crystal & symmetry & method & remark & result & measured \\
\hline
tetragonal BaSr$_2$Ru$_3$O$_9$ & P4/mmm & DFT (PBEsol) & - & volume 12.2 Å3/atom & - \\
ferruccite (sodium tetrafluoroborate) & - & DFT (PBE) & doubtful: it includes the strain energy of another functional's geometry & enthalpy of formation -2.90 eV per atom & formation enthalpy -1844.7 kJ/mol, or -3.1865 eV/atom (298 K) \\